Q: What does HSE06 give for Al on Hf's site in 1T-HfS2 (space group P-3m1) (remark: further charges may be stable)?
A: The trap level Et − Ev (+/-) is 0.25 eV and the trap depth Ec − Et (+/-) is 1.62 eV.

Q: What does r2SCAN with HSE06 band edges give for interstitial Li (Li_i) in γ-tellurium dioxide (remark: further charges may be stable)?
A: The no. of unpaired e⁻ (charge +1) is 0.00 and the no. of unpaired e⁻ (charge 0) is 1.